Formula, System, Theory, Remark, Result
Au on AlP(001), -, r2SCAN meta-GGA, -, interfacial energy γ 0.51 J m-2
Ce(111) on C(111) (diamond structure), -, r2SCAN+rVV10, -, interfacial spacing d 2.16 Å
CoRu gate on amorphous HfO2, -, r2SCAN meta-GGA, a learned potential made the glass; this method failed a lab check: effective work function on HfO₂, effective work function 4.400 eV
crystalline TaVC2 on amorphous ZrO2 with 4.5 O/nm² between them, -, r2SCAN with HSE06 band edges, a learned potential made the glass; doubtful, Schottky barrier Φ_p 4.031 eV
hexagonal HfB2 (10-11)/tetragonal AgLaOS (001) junction, -, r2SCAN+rVV10, this method failed a lab check: work of separation, work of separation W_sep 1.71 J m-2
β-Ga2O3 (001)–YGa2 interface, -, r2SCAN with HSE06 band edges, this method failed its lab check, Schottky barrier Φ_n 0.16 eV; Schottky barrier Φ_p 4.03 eV
tetragonal Ba2ZnN2 (001)/rock-salt KF (100) junction, -, r2SCAN+rVV10, -, work of separation W_sep 0.40 J m-2; shortest distance across the interface 2.83 Å; dipole potential step across the interface 1.25 eV
cubic Nb3Sn (100)/cubic YN (100) junction, -, r2SCAN+rVV10, this method failed a lab check: work of separation, work of separation W_sep 1.91 J m-2
Ta2Se on O-terminated diamond(001), -, r2SCAN with HSE06 band edges, this method failed its lab check, Schottky barrier Φ_n 2.91 eV; Schottky barrier Φ_p 2.39 eV
GaAs0.8125P0.1875/GaAs0.25P0.75 on GaAs0.8125P0.1875(001), -, HSE06 with spin–orbit coupling, -, conduction band offset ΔE_c (positive if lower in the first layer) 0.045 eV; valence band offset ΔE_v (positive if lower in the second layer) 0.168 eV; computed band gap of the first layer 1.554 eV; computed band gap of the second layer 1.767 eV
orthorhombic Tl2BeF4 (011)/orthorhombic CuSbS2 (001) junction, -, r2SCAN+rVV10, -, work of separation W_sep 0.33 J m-2; shortest distance across the interface 2.19 Å; dipole potential step across the interface -0.51 eV
hexagonal AlN (11-20)/fcc Pt (111) junction, -, r2SCAN+rVV10, this method missed its lab check, film's out-of-plane static permittivity 7.86
amorphous Ga0.6Be0.4O0.79N0.34/GaN interface, -, r2SCAN with hybrid band edges, a learned potential made the glass; this method failed a lab check: barrier for electrons, "conduction band offset (CBO, barrier for electrons) 0.901 eV"
NbIr3 on c-BN(001), -, r2SCAN meta-GGA, -, interfacial energy γ 4.51 J m-2
tetragonal ScVO4 (101)/tetragonal BaAu2O4 (112) junction, -, r2SCAN+rVV10, -, shortest distance across the interface 1.95 Å
amorphous Si0.7Sr0.3O1.7/4H-SiC interface, -, dielectric-dependent PBE0, a learned potential made the glass, computed band-gap energy of the gate insulator 7.923 eV
NiAl on N-terminated diamond(111), -, r2SCAN meta-GGA, -, interfacial energy γ 4.81 J m-2
Sn in place of Si at the interface of MoSi2(001) on Si(110), 1.59×10¹⁴ per cm², r2SCAN meta-GGA, the contact is strongly strained; an idealized interface; this method failed its lab check, "ΔE vs. main interface site (Si site, Si interior) 0.58 eV; E(Si site, 5th atomic layer of Si) − E(main interface site) 0.52 eV; ΔE (substituting for Si in Si atomic layer 2, relative to the main interface site) 0.38 eV; site energy w.r.t. the main interface site (substitutional, 1st Si atomic layer) 0.00 eV; energy on the Si site in the first atomic layer of MoSi2 relative to the main interface site 0.42 eV; energy at the Si site in bulk MoSi2 relative to the main interface site 1.83 eV"
film of cubic Fe (110) on cubic GaP (110), -, r2SCAN+rVV10 with HSE06 band edges, this method failed a lab check: a barrier's change between two metals on one substrate, Schottky barrier Φ_n 1.01 eV; Schottky barrier Φ_p 1.20 eV
Fm-3m PbSe(100) on P42/mnm SnO2(100), -, r2SCAN+rVV10, -, work of separation W_sep 0.43 J m-2; shortest distance across the interface 2.67 Å; dipole potential step across the interface -1.02 eV
B2 HoMg (111)/InSe (0001) (P6_3/mmc) junction, -, r2SCAN+rVV10, this method failed a lab check: work of separation, work of separation W_sep 2.60 J m-2
film of tetragonal CuAl2 (110) on rhombohedral AlF3 (0001), -, r2SCAN+rVV10 with HSE06 band edges, this method failed a lab check: a barrier's change between two metals on one substrate, Schottky barrier Φ_n 2.06 eV; Schottky barrier Φ_p 8.68 eV
P6222 TaGe2(0001) on P63/mmc BaAgSb(0001), -, r2SCAN+rVV10 with HSE06 band edges, this method failed a lab check: a barrier's change between two metals on one substrate, Schottky barrier Φ_n 0.79 eV; Schottky barrier Φ_p -0.43 eV
"crystalline TaN gate on amorphous ZrO2, with 4.5 O/nm² at the interface", -, r2SCAN meta-GGA, a learned potential made the glass; this method failed its lab check, effective work function 4.742 eV
trigonal La2O2S (01-11)/orthorhombic Sr2Si (001) stack, -, r2SCAN+rVV10 with HSE06 band edges, -, valence band offset ΔE_v (positive if lower in the substrate) -2.81 eV; conduction band offset ΔE_c (positive if lower in the substrate) 0.48 eV
P63mc InN(11-20) on Fm-3m Xe(110), -, r2SCAN+rVV10 with HSE06 band edges, -, valence band offset ΔE_v (positive if lower in the substrate) 2.50 eV; conduction band offset ΔE_c (positive if lower in the substrate) -3.78 eV
"Si (100)–C49-TiSi2 interface, with In segregated at the interface", -, r2SCAN meta-GGA, -, interfacial energy γ 1.67 J m-2
LaInO3 (001)/Sn (100) interface, -, r2SCAN+rVV10 with HSE06 band edges, -, Schottky barrier Φ_n 1.48 eV
CdZnTe2 (001)–MgCu2 interface, -, r2SCAN meta-GGA, -, interfacial energy γ 0.37 J m-2
orthorhombic Si2CN4 (100)/cubic HfO2 (110) junction, -, r2SCAN+rVV10, -, work of separation W_sep 1.97 J m-2; shortest distance across the interface 1.63 Å; dipole potential step across the interface 2.00 eV
trigonal Ag2BaS2 (10-11)/wurtz-stannite Cu2HgSiSe4 (010) junction, -, r2SCAN+rVV10, -, work of separation W_sep 0.43 J m-2; shortest distance across the interface 2.28 Å; dipole potential step across the interface -0.50 eV
zircon-type HfSiO4 (100)/tetragonal TiAl (001) junction, -, r2SCAN+rVV10, this method missed its lab check, out-of-plane high-frequency dielectric constant of the film 3.66